| formula | space group | method | K_0 [GPa] |
|---|---|---|---|
| B2 O6 S1 | P21/c | r2SCAN+rVV10 | 42 |